CaCu5-type Pt5Sr, r2SCAN structure by LAK + Boltzmann transport with a constant mean free path (remark: not checked against measurements) -> orbital magnetoresistance with the field perpendicular to the current (three-axis average, field × mean free path = 100 T nm) 2.5 %, orbital magnetoresistance with the field perpendicular to the current (three-axis average, field × mean free path = 1000 T nm) 51 %, orbital contribution to the longitudinal magnetoresistance at Bλ = 100 T nm, averaged over x, y and z 1.0 %, orbital contribution to the longitudinal magnetoresistance at Bλ = 1000 T nm, averaged over x, y and z 12 %
Zr2Ag intermetallic (I4/mmm), r2SCAN structure by PBEsol + Boltzmann transport with a constant mean free path (remark: not checked against measurements) -> orbital magnetoresistance with the field perpendicular to the current (three-axis average, field × mean free path = 100 T nm) 0.89 %, orbital magnetoresistance with the field perpendicular to the current (three-axis average, field × mean free path = 1000 T nm) 39 %, orbital contribution to the longitudinal magnetoresistance at Bλ = 100 T nm, averaged over x, y and z 0.53 %, orbital contribution to the longitudinal magnetoresistance at Bλ = 1000 T nm, averaged over x, y and z 17 %
bcc Ta, r2SCAN structure by PBEsol + Boltzmann transport with a constant mean free path (remark: not checked against measurements) -> orbital magnetoresistance with the field perpendicular to the current (three-axis average, field × mean free path = 100 T nm) 0.16 %, orbital magnetoresistance with the field perpendicular to the current (three-axis average, field × mean free path = 1000 T nm) 9.3 %, orbital contribution to the longitudinal magnetoresistance at Bλ = 100 T nm, averaged over x, y and z 0.076 %, orbital contribution to the longitudinal magnetoresistance at Bλ = 1000 T nm, averaged over x, y and z 2.8 %
La5RuPb3 intermetallic (P63/mcm), r2SCAN structure by r2SCAN + Boltzmann transport with a constant mean free path (remark: not checked against measurements) -> orbital magnetoresistance with the field perpendicular to the current (three-axis average, field × mean free path = 100 T nm) 4.3 %, orbital magnetoresistance with the field perpendicular to the current (three-axis average, field × mean free path = 1000 T nm) 110 %, orbital contribution to the longitudinal magnetoresistance at Bλ = 100 T nm, averaged over x, y and z 2.4 %, orbital contribution to the longitudinal magnetoresistance at Bλ = 1000 T nm, averaged over x, y and z 39 %
Zr5Pb3Sn intermetallic (P63/mcm), r2SCAN structure by PBEsol + Boltzmann transport with a constant mean free path (remark: not checked against measurements) -> orbital magnetoresistance with the field perpendicular to the current (three-axis average, field × mean free path = 100 T nm) 5.2 %, orbital magnetoresistance with the field perpendicular to the current (three-axis average, field × mean free path = 1000 T nm) 91 %, orbital contribution to the longitudinal magnetoresistance at Bλ = 100 T nm, averaged over x, y and z 2.3 %, orbital contribution to the longitudinal magnetoresistance at Bλ = 1000 T nm, averaged over x, y and z 27 %
potassium copper telluride K2Cu5Te5 (Cmcm), r2SCAN structure, axes a < b < c by HSE06 + Boltzmann transport with a constant mean free path (remark: not checked against measurements; without dispersion, so weakly bound layers or chains may lie too far apart) -> orbital magnetoresistance with the field perpendicular to the current (three-axis average, field × mean free path = 100 T nm) 0.61 %, orbital magnetoresistance with the field perpendicular to the current (three-axis average, field × mean free path = 1000 T nm) 38 %, orbital contribution to the longitudinal magnetoresistance at Bλ = 100 T nm, averaged over x, y and z 0.22 %, orbital contribution to the longitudinal magnetoresistance at Bλ = 1000 T nm, averaged over x, y and z 3.8 %
ZrSn2 intermetallic (Fddd), r2SCAN structure, axes a < b < c by r2SCAN + Boltzmann transport with a constant mean free path (remark: not checked against measurements) -> orbital magnetoresistance with the field perpendicular to the current (three-axis average, field × mean free path = 100 T nm) 1.1 %, orbital magnetoresistance with the field perpendicular to the current (three-axis average, field × mean free path = 1000 T nm) 33 %, orbital contribution to the longitudinal magnetoresistance at Bλ = 100 T nm, averaged over x, y and z 0.45 %, orbital contribution to the longitudinal magnetoresistance at Bλ = 1000 T nm, averaged over x, y and z 13 %
palladium copper boride Pd5Cu5B2 (F-43m), r2SCAN structure by PBEsol + Boltzmann transport with a constant mean free path (remark: not checked against measurements) -> orbital magnetoresistance with the field perpendicular to the current (three-axis average, field × mean free path = 100 T nm) 5.1 %, orbital magnetoresistance with the field perpendicular to the current (three-axis average, field × mean free path = 1000 T nm) 82 %, orbital contribution to the longitudinal magnetoresistance at Bλ = 100 T nm, averaged over x, y and z 1.1 %, orbital contribution to the longitudinal magnetoresistance at Bλ = 1000 T nm, averaged over x, y and z 15 %
D03 Mg3La, r2SCAN structure by PBEsol + Boltzmann transport with a constant mean free path (remark: not checked against measurements) -> orbital magnetoresistance with the field perpendicular to the current (three-axis average, field × mean free path = 100 T nm) 0.50 %, orbital magnetoresistance with the field perpendicular to the current (three-axis average, field × mean free path = 1000 T nm) 23 %, orbital contribution to the longitudinal magnetoresistance at Bλ = 100 T nm, averaged over x, y and z 0.53 %, orbital contribution to the longitudinal magnetoresistance at Bλ = 1000 T nm, averaged over x, y and z 25 %
RhSn2 intermetallic (Cmce), r2SCAN structure, axes b < c < a by r2SCAN + spin-orbit coupling + Boltzmann transport with a constant mean free path (remark: not checked against measurements) -> orbital magnetoresistance with the field perpendicular to the current (three-axis average, field × mean free path = 100 T nm) 4.0 %, orbital magnetoresistance with the field perpendicular to the current (three-axis average, field × mean free path = 1000 T nm) 110 %, orbital contribution to the longitudinal magnetoresistance at Bλ = 100 T nm, averaged over x, y and z 1.9 %, orbital contribution to the longitudinal magnetoresistance at Bλ = 1000 T nm, averaged over x, y and z 26 %
W2NiB2 (Immm), r2SCAN structure, axes a < b < c by LAK + Boltzmann transport with a constant mean free path (remark: not checked against measurements) -> orbital magnetoresistance with the field perpendicular to the current (three-axis average, field × mean free path = 100 T nm) 3.3 %, orbital magnetoresistance with the field perpendicular to the current (three-axis average, field × mean free path = 1000 T nm) 80 %, orbital contribution to the longitudinal magnetoresistance at Bλ = 100 T nm, averaged over x, y and z 1.5 %, orbital contribution to the longitudinal magnetoresistance at Bλ = 1000 T nm, averaged over x, y and z 30 %
B2 TiRh (Pm-3m), r2SCAN structure by PBEsol + Boltzmann transport with a constant mean free path (remark: not checked against measurements; the lattice has imaginary phonons at 295 K in one or more functionals) -> orbital magnetoresistance with the field perpendicular to the current (three-axis average, field × mean free path = 100 T nm) 0.84 %, orbital magnetoresistance with the field perpendicular to the current (three-axis average, field × mean free path = 1000 T nm) 23 %, orbital contribution to the longitudinal magnetoresistance at Bλ = 100 T nm, averaged over x, y and z 0.36 %, orbital contribution to the longitudinal magnetoresistance at Bλ = 1000 T nm, averaged over x, y and z 9.6 %
hafnium osmium silicide HfOsSi (P-62m), r2SCAN structure by HSE06 + Boltzmann transport with a constant mean free path (remark: not checked against measurements) -> orbital magnetoresistance with the field perpendicular to the current (three-axis average, field × mean free path = 100 T nm) 1.3 %, orbital magnetoresistance with the field perpendicular to the current (three-axis average, field × mean free path = 1000 T nm) 50 %, orbital contribution to the longitudinal magnetoresistance at Bλ = 100 T nm, averaged over x, y and z 0.56 %, orbital contribution to the longitudinal magnetoresistance at Bλ = 1000 T nm, averaged over x, y and z 12 %
SrSn4 (Cmcm), r2SCAN structure, axes a < c < b by LAK + Boltzmann transport with a constant mean free path (remark: not checked against measurements) -> orbital magnetoresistance with the field perpendicular to the current (three-axis average, field × mean free path = 100 T nm) 6.2 %, orbital magnetoresistance with the field perpendicular to the current (three-axis average, field × mean free path = 1000 T nm) 130 %, orbital contribution to the longitudinal magnetoresistance at Bλ = 100 T nm, averaged over x, y and z 3.0 %, orbital contribution to the longitudinal magnetoresistance at Bλ = 1000 T nm, averaged over x, y and z 46 %
6R-CaGe2, r2SCAN structure by r2SCAN + Boltzmann transport with a constant mean free path (remark: not checked against measurements) -> orbital magnetoresistance with the field perpendicular to the current (three-axis average, field × mean free path = 100 T nm) 2.5 %, orbital magnetoresistance with the field perpendicular to the current (three-axis average, field × mean free path = 1000 T nm) 110 %, orbital contribution to the longitudinal magnetoresistance at Bλ = 100 T nm, averaged over x, y and z 0.82 %, orbital contribution to the longitudinal magnetoresistance at Bλ = 1000 T nm, averaged over x, y and z 19 %
LuAuAl intermetallic (P-62m), r2SCAN structure by HSE06 + Boltzmann transport with a constant mean free path (remark: not checked against measurements) -> orbital magnetoresistance with the field perpendicular to the current (three-axis average, field × mean free path = 100 T nm) 1.9 %, orbital magnetoresistance with the field perpendicular to the current (three-axis average, field × mean free path = 1000 T nm) 39 %, orbital contribution to the longitudinal magnetoresistance at Bλ = 100 T nm, averaged over x, y and z 0.74 %, orbital contribution to the longitudinal magnetoresistance at Bλ = 1000 T nm, averaged over x, y and z 12 %
yttrium palladium silicide YPd2Si2 (I4/mmm), r2SCAN structure by HSE06 + Boltzmann transport with a constant mean free path (remark: not checked against measurements) -> orbital magnetoresistance with the field perpendicular to the current (three-axis average, field × mean free path = 100 T nm) 0.69 %, orbital magnetoresistance with the field perpendicular to the current (three-axis average, field × mean free path = 1000 T nm) 22 %, orbital contribution to the longitudinal magnetoresistance at Bλ = 100 T nm, averaged over x, y and z 0.28 %, orbital contribution to the longitudinal magnetoresistance at Bλ = 1000 T nm, averaged over x, y and z 12 %
Mg3Pd intermetallic (P63/mmc), r2SCAN structure by PBEsol + Boltzmann transport with a constant mean free path (remark: not checked against measurements) -> orbital magnetoresistance with the field perpendicular to the current (three-axis average, field × mean free path = 100 T nm) 2.7 %, orbital magnetoresistance with the field perpendicular to the current (three-axis average, field × mean free path = 1000 T nm) 46 %, orbital contribution to the longitudinal magnetoresistance at Bλ = 100 T nm, averaged over x, y and z 1.5 %, orbital contribution to the longitudinal magnetoresistance at Bλ = 1000 T nm, averaged over x, y and z 24 %
barium zinc silicide BaZn2Si2 (I4/mmm), r2SCAN structure by LAK + Boltzmann transport with a constant mean free path (remark: not checked against measurements) -> orbital magnetoresistance with the field perpendicular to the current (three-axis average, field × mean free path = 100 T nm) 3.6 %, orbital magnetoresistance with the field perpendicular to the current (three-axis average, field × mean free path = 1000 T nm) 71 %, orbital contribution to the longitudinal magnetoresistance at Bλ = 100 T nm, averaged over x, y and z 2.0 %, orbital contribution to the longitudinal magnetoresistance at Bλ = 1000 T nm, averaged over x, y and z 24 %
LiPdIn2 intermetallic (Fm-3m), r2SCAN structure by LAK + Boltzmann transport with a constant mean free path (remark: not checked against measurements) -> orbital magnetoresistance with the field perpendicular to the current (three-axis average, field × mean free path = 100 T nm) 0.57 %, orbital magnetoresistance with the field perpendicular to the current (three-axis average, field × mean free path = 1000 T nm) 20 %, orbital contribution to the longitudinal magnetoresistance at Bλ = 100 T nm, averaged over x, y and z 0.42 %, orbital contribution to the longitudinal magnetoresistance at Bλ = 1000 T nm, averaged over x, y and z 16 %
LaPdSb2 (P4/nmm), r2SCAN structure by HSE06 + Boltzmann transport with a constant mean free path (remark: not checked against measurements; without dispersion, so weakly bound layers or chains may lie too far apart) -> orbital magnetoresistance with the field perpendicular to the current (three-axis average, field × mean free path = 100 T nm) 3.4 %, orbital magnetoresistance with the field perpendicular to the current (three-axis average, field × mean free path = 1000 T nm) 76 %, orbital contribution to the longitudinal magnetoresistance at Bλ = 100 T nm, averaged over x, y and z 1.7 %, orbital contribution to the longitudinal magnetoresistance at Bλ = 1000 T nm, averaged over x, y and z 22 %
α-ThSi2-type LaSi2 (I41/amd), r2SCAN structure by r2SCAN + spin-orbit coupling + Boltzmann transport with a constant mean free path (remark: not checked against measurements) -> orbital magnetoresistance with the field perpendicular to the current (three-axis average, field × mean free path = 100 T nm) 2.1 %, orbital magnetoresistance with the field perpendicular to the current (three-axis average, field × mean free path = 1000 T nm) 41 %, orbital contribution to the longitudinal magnetoresistance at Bλ = 100 T nm, averaged over x, y and z 1.3 %, orbital contribution to the longitudinal magnetoresistance at Bλ = 1000 T nm, averaged over x, y and z 25 %
PtIn2 intermetallic (Fm-3m), r2SCAN structure by HSE06 + Boltzmann transport with a constant mean free path (remark: not checked against measurements) -> orbital magnetoresistance with the field perpendicular to the current (three-axis average, field × mean free path = 100 T nm) 0.44 %, orbital magnetoresistance with the field perpendicular to the current (three-axis average, field × mean free path = 1000 T nm) 17 %, orbital contribution to the longitudinal magnetoresistance at Bλ = 100 T nm, averaged over x, y and z 0.23 %, orbital contribution to the longitudinal magnetoresistance at Bλ = 1000 T nm, averaged over x, y and z 10 %
LiIr3 intermetallic (Imm2), r2SCAN structure, axes a < c < b by PBEsol + Boltzmann transport with a constant mean free path (remark: not checked against measurements) -> orbital magnetoresistance with the field perpendicular to the current (three-axis average, field × mean free path = 100 T nm) 0.77 %, orbital magnetoresistance with the field perpendicular to the current (three-axis average, field × mean free path = 1000 T nm) 27 %, orbital contribution to the longitudinal magnetoresistance at Bλ = 100 T nm, averaged over x, y and z 0.24 %, orbital contribution to the longitudinal magnetoresistance at Bλ = 1000 T nm, averaged over x, y and z 7.3 %
D024 Ni3Ti, r2SCAN structure by PBEsol + Boltzmann transport with a constant mean free path (remark: not checked against measurements) -> orbital magnetoresistance with the field perpendicular to the current (three-axis average, field × mean free path = 100 T nm) 0.81 %, orbital magnetoresistance with the field perpendicular to the current (three-axis average, field × mean free path = 1000 T nm) 42 %, orbital contribution to the longitudinal magnetoresistance at Bλ = 100 T nm, averaged over x, y and z 0.13 %, orbital contribution to the longitudinal magnetoresistance at Bλ = 1000 T nm, averaged over x, y and z 3.2 %
lanthanum ruthenium germanide LaRuGe (P4/nmm), r2SCAN structure by r2SCAN + spin-orbit coupling + Boltzmann transport with a constant mean free path (remark: not checked against measurements) -> orbital magnetoresistance with the field perpendicular to the current (three-axis average, field × mean free path = 100 T nm) 1.0 %, orbital magnetoresistance with the field perpendicular to the current (three-axis average, field × mean free path = 1000 T nm) 33 %, orbital contribution to the longitudinal magnetoresistance at Bλ = 100 T nm, averaged over x, y and z 0.60 %, orbital contribution to the longitudinal magnetoresistance at Bλ = 1000 T nm, averaged over x, y and z 13 %
MgAl2 intermetallic (I41/amd), r2SCAN structure by HSE06 + Boltzmann transport with a constant mean free path (remark: not checked against measurements) -> orbital magnetoresistance with the field perpendicular to the current (three-axis average, field × mean free path = 100 T nm) 7.7 %, orbital magnetoresistance with the field perpendicular to the current (three-axis average, field × mean free path = 1000 T nm) 110 %, orbital contribution to the longitudinal magnetoresistance at Bλ = 100 T nm, averaged over x, y and z 4.7 %, orbital contribution to the longitudinal magnetoresistance at Bλ = 1000 T nm, averaged over x, y and z 50 %
hafnium vanadium phosphide HfVP (Pnma), r2SCAN structure, axes b < a < c by HSE06 + Boltzmann transport with a constant mean free path (remark: not checked against measurements) -> orbital magnetoresistance with the field perpendicular to the current (three-axis average, field × mean free path = 100 T nm) 4.1 %, orbital magnetoresistance with the field perpendicular to the current (three-axis average, field × mean free path = 1000 T nm) 120 %, orbital contribution to the longitudinal magnetoresistance at Bλ = 100 T nm, averaged over x, y and z 1.6 %, orbital contribution to the longitudinal magnetoresistance at Bλ = 1000 T nm, averaged over x, y and z 31 %
ZrOs2 (P63/mmc), r2SCAN structure by r2SCAN + Boltzmann transport with a constant mean free path (remark: not checked against measurements) -> orbital magnetoresistance with the field perpendicular to the current (three-axis average, field × mean free path = 100 T nm) 2.7 %, orbital magnetoresistance with the field perpendicular to the current (three-axis average, field × mean free path = 1000 T nm) 73 %, orbital contribution to the longitudinal magnetoresistance at Bλ = 100 T nm, averaged over x, y and z 1.4 %, orbital contribution to the longitudinal magnetoresistance at Bλ = 1000 T nm, averaged over x, y and z 28 %
LaPdP (P63/mmc), r2SCAN structure by HSE06 + Boltzmann transport with a constant mean free path (remark: not checked against measurements) -> orbital magnetoresistance with the field perpendicular to the current (three-axis average, field × mean free path = 100 T nm) 1.2 %, orbital magnetoresistance with the field perpendicular to the current (three-axis average, field × mean free path = 1000 T nm) 92 %, orbital contribution to the longitudinal magnetoresistance at Bλ = 100 T nm, averaged over x, y and z 0.031 %, orbital contribution to the longitudinal magnetoresistance at Bλ = 1000 T nm, averaged over x, y and z 0.91 %
L1₁-ordered CuPt, r2SCAN structure by LAK + Boltzmann transport with a constant mean free path (remark: not checked against measurements) -> orbital magnetoresistance with the field perpendicular to the current (three-axis average, field × mean free path = 100 T nm) 0.60 %, orbital magnetoresistance with the field perpendicular to the current (three-axis average, field × mean free path = 1000 T nm) 19 %, orbital contribution to the longitudinal magnetoresistance at Bλ = 100 T nm, averaged over x, y and z 0.085 %, orbital contribution to the longitudinal magnetoresistance at Bλ = 1000 T nm, averaged over x, y and z 3.1 %
Lu3BC3 (Cmcm), r2SCAN structure, axes a < b < c by LAK + Boltzmann transport with a constant mean free path (remark: not checked against measurements) -> orbital magnetoresistance with the field perpendicular to the current (three-axis average, field × mean free path = 100 T nm) 1.4 %, orbital magnetoresistance with the field perpendicular to the current (three-axis average, field × mean free path = 1000 T nm) 45 %, orbital contribution to the longitudinal magnetoresistance at Bλ = 100 T nm, averaged over x, y and z 0.16 %, orbital contribution to the longitudinal magnetoresistance at Bλ = 1000 T nm, averaged over x, y and z 2.2 %